| formula | space group | case | method | remark | result |
|---|---|---|---|---|---|
| monoclinic zirconia | P2_1/c | Si_Zr-O_i, defect charge +1, electron spin 1/2, point symmetry ~C1 | PBEsol on HSE06 geometries | - | combined contribution of all oxygen atoms to the net spin magnetisation 1.00 electrons; combined contribution of all silicon atoms to the net spin magnetisation -0.01 electrons; combined contribution of all zirconium atoms to the net spin magnetisation 0.00 electrons |
| uncovered (0001) face of ruthenium | - | C atom (bonded to 3 H and C; one of 12 alike) of intact adsorbed Hf(OtBu)4, at a coverage of 0.63/nm² | PBEsol ΔSCF on r2SCAN+rVV10 geometries | its lab check passed, but had no case like this | C 1s binding energy (referenced to the Fermi level, calibrated to one measured line) 284.33 eV |
| hydroxylated monoclinic HfO2(-111), with 2.3 terminal OH and 2.3 bridging OH per nm² | - | reaction O-H* + O-Ti(OiPr)3* → (O)2Ti(OiPr)2* + iPrOH (later ligand exchange; following O-H* + Ti(OiPr)4 → O-Ti(OiPr)3* + iPrOH; the grafted Ti is bonded to two O of the surface), 1.31 nm² cell | r2SCAN+rVV10 | - | ZPE contribution to the activation energy -0.08 eV; ZPE(separated products) − ZPE(initial state) -0.04 eV |
| elementary step SiHCl3* → SiHCl2* + Cl* on the Cl-precovered (7.9 per nm²) Si-terminated TaSi2(10-12) surface | - | 1.53 nm² surface supercell | r2SCAN+rVV10//rev-vdW-DF2 | the same calculation in rev-vdW-DF2 missed its lab check on clean surfaces' barriers; the layer has a lower arrangement that the search missed; the surface itself rearranges; counts from the reactant's rearranged layer; the top may be too high, as its layer is in a higher form than the reactant's; may include a further rebuilding of the surface | ETS relative to the gas-phase reactant 1.93 eV |
| the aqueous cleavage of the Si-O bond of SiF3-OSi(OH)3 (a cluster model of SiO2) by HF | - | 1 further explicit water, etchant at 1 mol/L, associative path | ωB97M-V/SMD//B3LYP-D4 | this method missed its lab check; a structure keeps a stray imaginary mode | relative electronic energy of the second intermediate (adduct, separated reactants set to zero) -27.7 kJ/mol |
| a free-standing (111) film of 6 cation layers cut from monoclinic (P21/c) ZrO2 | - | bare, doped with 1 Sr for Zr and 1 O vacancy per 49 Å² cell, dopants in the middle layers | r2SCAN+rVV10 | not checked against measurements | mean Δ bond vector, doped vs undoped, cation layer 1 from the surface, symmetrized over both faces 0.05 angstrom; mean Δ bond vector, doped vs undoped, cation layer 2 from the surface, symmetrized over both faces 0.10 angstrom; mean Δ bond vector, doped vs undoped, cation layer 3 from the surface, symmetrized over both faces 0.33 angstrom |
| aq. ClO⁻ oxidation of SiH(OH)2-GeH3 (Si-Ge bond, cluster model for SiGe) | - | explicit solvation by 3 extra waters, 1 molar etchant, oxidation in more than one elementary step | ωB97M-V/C-PCM//B3LYP-D4 | this method missed its lab check | reactant-complex free energy at 25 °C, referenced to the free reactants 8.7 kJ/mol; Gibbs free energy of the first transition state (Si-O bond formation) relative to the separated reactants at 25 °C 28.5 kJ/mol; relative Gibbs energy of the intermediate adduct (25 °C, separated reactants taken as zero) 22.8 kJ/mol; Gibbs energy of the second transition state relative to the separated reactants, Ge–O forms, Si–Ge breaks and O–Cl breaks, 25 °C 34.1 kJ/mol; G_rel of the product complex (25 °C, reference: infinitely separated reactants) -452.5 kJ/mol |
| gas-phase protolysis ScCp2Cl + CH3OH → Sc(CH3O)Cp2 + HCl | - | - | ωB97M-V//ωB97X-D3(BJ) | this method missed its lab check on transition metals' reaction enthalpies | ΔH_rxn at 298 K 52.1 kJ/mol; reaction free energy ΔG at 100 °C and 1 bar 60.7 kJ/mol; reaction free energy ΔG at 200 °C and 1 bar 63.2 kJ/mol; reaction free energy ΔG at 300 °C and 1 bar 65.7 kJ/mol; reaction free energy ΔG at 400 °C and 1 bar 68.1 kJ/mol |
| gaseous WCl5(OSiMe3) | - | name: pentachloro(trimethylsiloxo)tungsten | binary-encounter-Bethe (BEB) theory on Hartree-Fock orbitals with an ωB97M-V threshold | not checked against measurements | total electron ionization (EI) cross-section maximum 31.4 Å²; electron energy at the ionization cross section maximum 74 eV |
| gas-phase formation of SnCl3F and SiClF3 from SnCl4 and SiF4 via ligand exchange | - | - | transition-state theory with Eckart tunneling on PBE0-D3(BJ)//ωB97X-D3(BJ) | not checked against measurements | log10 of the high-pressure-limit rate constant (cm³ molecule⁻¹ s⁻¹) at 100 °C -31.7; log10 of the high-pressure-limit rate constant (cm³ molecule⁻¹ s⁻¹) at 200 °C -28.0; log10 of the high-pressure-limit rate constant (cm³ molecule⁻¹ s⁻¹) at 300 °C -25.5; log10 of the high-pressure-limit rate constant (cm³ molecule⁻¹ s⁻¹) at 400 °C -23.7 |
| Ir at the [001] Σ13 (510) symmetric tilt grain boundary in bcc Mo | - | Mo substitutional site, 1.3 Å off the boundary plane, 1 solute/0.76 nm² | r2SCAN | this method missed its lab check | energy change on moving the solute from a substitutional site in bulk Mo to the segregation site -1.03 eV |
| AlTa2C | P6_3/mmc | F bound to the Al vacancy | r2SCAN | not checked against measurements | common logarithm of the vacancy content per matrix atom that puts half of the F in F–vacancy complexes at 100 °C -16.4; common logarithm of the vacancy content per matrix atom that puts half of the F in F–vacancy complexes at 400 °C -9.5; common logarithm of the vacancy content per matrix atom that puts half of the F in F–vacancy complexes at 800 °C -6.3 |
| aluminum nitride | - | Hf_Al-H_i, charge +1, spin 1/2, about Cs symmetry, nucleus: Al with 4 N at 1.88 to 1.90 Å, 4.06 Å from the atom with the most spin | DD-PBE0 on HSE06 geometries | this charge is never the stable one | ²⁷Al quadrupolar coupling constant 3.23 MHz; site spin magnetisation (Voronoi-cell integration) 0.009 electrons |
| calcium and tin co-doped AlN, hexagonal BN-like polymorph with planarity enforced, 8.33% and 8.33% of cation sites respectively | - | stress-free, Al40Ca4Sn4N48 SQS supercell, one configuration | PBEsol | not checked against measurements | a-axis length 3.388 angstrom; c-axis lattice constant 4.293 angstrom |
| (101) surface of α-cristobalite SiO2 with 4.9 Q³ silanols per nm² | - | reaction O-AlEt(OH)* + H2O → O-Al(OH)2* + C2H6 (co-reactant's ligand exchange; following O-H* + AlEt3 → O-AlEt2* + C2H6 and then O-AlEt2* + H2O → O-AlEt(OH)* + C2H6; the grafted Al is bonded to one O and one OH of the surface), 1.63 nm² surface cell | rev-vdW-DF2//r2SCAN+rVV10 | not checked against measurements | energy of reaction ΔEr (reactants and products both separated) -1.43 eV; net energy change for adsorption plus surface reaction, starting from separated reactants and excluding product desorption -1.68 eV; energy cost of releasing the product molecule from the surface into the gas phase 0.25 eV |
| vertically stacked bilayer of HfSSe over GaSe (HfSSe ordered S-Hf-Se from below) in AbbA BaC stacking | - | atomic planes listed from the bottom, A/B/C for anions, layers strained to share one in-plane unit cell | optB86b-vdW | not checked against measurements | potential step (top vacuum minus bottom vacuum) -64.8 mV; ω_shear (rigid layers) 11.2 1/cm; ω_LBM (rigid layers) 26.7 1/cm |
| α-Al2O3 | R-3c | F on O's site next to Zr on Al's site, charge +1, spin 1/2, about C1 symmetry, nucleus: Zr with 5 O at 1.99 to 2.16 Å and 1 F at 2.12 Å, part of the defect and with the most spin | DD-PBE0 on HSE06 geometries | hardly checked against measurements for such a metal; the orbital term is left out, and may be large; the isotropic part lacks core polarization | ⁹¹Zr dipolar hyperfine term T (A∥ = a_iso + 2T) 25.4 MHz |
| polar Pca2₁ ZrO2 containing Zn on 3.12% of cation sites together with compensating O-site vacancies on 1.56% of O sites | - | (111) film, -2% biaxial strain, Zr31ZnO63 SQS cell, homogeneous polarization switching via the tetragonal phase | LDA | not checked against measurements | ΔEsw (switching barrier) 23.8 meV per formula unit; energy difference between the reversed and initial states at fixed dopant positions 8.8 meV per formula unit; ½ΔP on switching, c-axis component 54.2 μC/cm² |
| hexagonal La2O3 | P-3m1 | N on O's site next to interstitial H, charge -1, spin 1/2, on the O site with 6 La at a mean 2.73 Å, about C3v symmetry, nucleus: O with 4 La at 2.30 to 2.42 Å and 1 H at 2.64 Å, 2.64 Å from the atom with the most spin, mean of 3 alike | HSE06 | this charge is never the stable one | a_iso(¹⁷O) -2.96 MHz; ¹⁷O dipolar hyperfine coupling T (A∥ = a_iso + 2T) -3.93 MHz; CQ(¹⁷O) 1.04 MHz; quadrupole asymmetry parameter 0.28; site spin magnetisation (Voronoi-cell integration) 0.047 electrons; p-projected spin magnetization within the atom's PAW sphere 0.016 electrons |
| Si(110), with one H on each top Si atom | - | etch step (*Si)(*SiH)2SiH → the surface without it + SiH2(g) (SiH2 leaving, with its neighbour's H), 1.25 nm² cell | r2SCAN+rVV10 | a structure isn't fully relaxed; the saddle covers only part of the step | Si-H distance at the transition state (a bond that the reaction forms) 1.59 Å; scissile Si–H bond length in the transition structure 2.43 angstrom; Si-Si distance at the transition state (a bond that the reaction breaks, shortest of 3) 2.35 Å; Si-Si distance at the transition state (a bond that the reaction breaks, longest of 3) 2.57 Å; TS imag. freq. (lower limit) 637 1/cm |
| gallium nitride | - | Pt_Ga center, charge +2, spin 1/2, about Cs symmetry, nucleus: Ga with 4 N at 1.92 to 2.01 Å, 3.21 Å from the atom with the most spin, mean of 4 alike | HSE06 | the isotropic part lacks core polarization | Fermi contact term for ⁶⁹Ga -17.5 MHz; axial hyperfine coupling constant b of ⁶⁹Ga (with A∥ = a + 2b) -0.78 MHz |
| step CH3N(CH)CH3* → N(CH3)2* + CH* on the θ phase of CuAl2, (101) facet, Al/Cu-terminated | - | - | harmonic transition-state theory on rev-vdW-DF2 | this method missed its lab check on barriers | decadic logarithm of the forward rate coefficient in s⁻¹ at 200 °C 4.9; decadic logarithm of the forward rate coefficient in s⁻¹ at 300 °C 6.5; decadic logarithm of the forward rate coefficient in s⁻¹ at 400 °C 7.6; log10 of the reverse reaction rate per site in s⁻¹ at unit coverages and 300 °C 0.7 |
| LaAlO3 with an amorphous structure | - | reaction Al-O + H2 → Al-H + H-O of one molecule with one Al-O bond, one representative site: d(Al–O) = 1.78 Å, attacked Al neighbors 4 O, leaving O neighbors 2 Al + 1 La, ∠Al–O–X = 114°, 122° from this bond | transition-state theory on r2SCAN+rVV10 | not checked against measurements; a learned potential made the glass; other bonds change too; the search is unsure in glasses with a metal; includes the molecule's move from another atom, where it may react more easily; no tunnelling or back reaction | lg k at 400 °C (rate constant k in s⁻¹, reactant molecule already beside the bond) -2.7; lg k at 900 °C (rate constant k in s⁻¹, reactant molecule already beside the bond) 3.6 |
| the gas-phase insertion ReCl5 + SiCl2 → Re(SiCl3)Cl4 | - | - | ωB97M-V//ωB97X-D3(BJ) | this method missed its lab check on transition metals' reaction enthalpies; strong spin-orbit coupling is left out; an atom bridges the metal and another atom in the product | ΔH_rxn at 298 K -182.5 kJ/mol; reaction free energy ΔG at 100 °C and 1 bar -118.6 kJ/mol; reaction free energy ΔG at 200 °C and 1 bar -100.7 kJ/mol; reaction free energy ΔG at 300 °C and 1 bar -82.8 kJ/mol; reaction free energy ΔG at 400 °C and 1 bar -65.0 kJ/mol |
| the second intermediate in the aqueous cleavage of the Si-O bond of SiF3-OGa(OH)2(H2O) (a cluster model of a silicate of Ga) by HF | - | 3 further explicit waters, etchant at 1 mol/L, associative path; at this point: adduct | B3LYP-D4/C-PCM | - | Si–O distance to the leaving group 1.693 angstrom |
| a-InGaO (In:Ga = 1:2) | - | O atom (neighbours Ga at 1.80 Å (which has 4 O), Ga at 1.92 Å (4 O), In at 2.22 Å (6 O); 3.12 Å from the defect) at an O vacancy (charge 0; the missing O was bonded to 3 Ga; nearest metals Ga at 1.5 Å, Ga at 1.6 Å, Ga at 2.6 Å, In at 3.1 Å and Ga at 3.4 Å) | r2SCAN ΔSCF | not checked against measurements; a learned potential made the glass | EB(O 1s) − ⟨EB(O 1s, defect-free film)⟩ -0.05 eV |
| gaseous CF3CHFCHF2 | - | name: 1,1,1,2,3,3-hexafluoropropane | binary-encounter-Bethe (BEB) theory on G0W0 levels//ωB97X-D3(BJ) | not checked against measurements | total electron-impact ionization cross section Q_ion(15 eV) 0.0881 Å²; total electron-impact ionization cross section Q_ion(20 eV) 1.29 Å²; total electron-impact ionization cross section Q_ion(30 eV) 4.90 Å²; total electron-impact ionization cross section Q_ion(50 eV) 9.18 Å²; total electron-impact ionization cross section Q_ion(70 eV) 11.1 Å²; total electron-impact ionization cross section Q_ion(100 eV) 12.0 Å² |
| the product complex of the gas-phase ligand exchange AlH(CH3)2 + Al(N(CH3)2)3 → Al(N(CH3)2)(CH3)2 + AlH(N(CH3)2)2 | - | singlet | ωB97X-D3(BJ) | - | distance between the Al and H atoms that become bonded in the reaction 1.59 angstrom; Mayer bond order for the aluminum–hydrogen bond established in the course of the reaction 1.00 |
| reaction 5 Al(CH3CH(CH2)CH3)3(g) + Ni(tmeda)Cl2(g) → NiAl3(s) + 2 AlCl(g) + 11 CH3C(CH2)CH3(g) + 6 CH3CCH(g) + C2H2(g) + 2 HCN(g) + 35/2 H2(g) | - | tmeda: tetramethylethylenediamine | r2SCAN+rVV10//rev-vdW-DF2 | this method missed its lab check, putting depositions too far uphill | reaction energy (electronic) 35.65 eV; reaction Gibbs energy at 200 °C with all gaseous species at partial pressures of 1 bar 7.14 eV; reaction Gibbs energy at 300 °C with all gaseous species at partial pressures of 1 bar 2.24 eV; reaction Gibbs energy at 400 °C with all gaseous species at partial pressures of 1 bar -2.69 eV |
| single Zr atom adsorbed on Rh(110) | - | - | PBEsol | the adatom is metastable, as it's lower once it enters or rearranges the surface | nearest-neighbour distance to Rh at the preferred adsorption site 2.52 angstrom; perpendicular height over the clean surface's highest atom, in the most favorable site 1.29 angstrom; Bader charge in the most favourable adsorption site 1.33 e; abs(μ_spin) on the adatom (Hirshfeld, lowest site) 0.00 Bohr magnetons |
| uncovered (111) face of iridium | - | surface Ir atom (bonded to 9 Ir, and to Cl of the adsorbate; 0.1 Å above the adsorbate-free surface's top heavy atom; one of 2 alike) beside intact adsorbed InCl3, at a coverage of 0.98/nm² | RPBE ΔSCF on r2SCAN+rVV10 geometries | its lab check passed, but had no case like this; at best metastable, as a reacted form is lower | Ir 4f7/2 binding energy (referenced to the Fermi level, calibrated to one measured line) 60.60 eV; ΔBE(Ir 4f7/2) vs. the substrate peak -0.20 eV |
| gas-phase dissociative ionization e⁻ + PMe2(OSiMe3) → PMe(OSiMe3)⁺ + CH3 + 2 e⁻ | - | - | CCSD(T)//ωB97X-D3(BJ) | not checked against measurements | thermochemical threshold at 0 K 9.90 eV |